Calculated properties

1. SrPd₃Si [P4/nmm]: DFT-r2SCAN enthalpy of formation -0.72 eV/atom
2. Zr₂Si(1 1 0) slab [I4/mcm]: DFT-r2SCAN surface energy per unit area 2.32 J/m2